Calculated properties

Compound & System & Theory & Remark & Length of the Br–B bond [angstrom] & z coordinate relative to the highest non-hydrogen atom of the slab without adsorbate [angstrom] \\
\hline
α-cristobalite SiO2(101) with 4.9 single silanols per nm² & Br atom (in BBr2; bonded to B; one of 2 alike) of the adsorbed product of the step O-H* + BBr3 → O-BBr2* + HBr, coverage 0.61 per nm² & r2SCAN+rVV10 & the product may have lower forms & 1.91 & 1.5 \\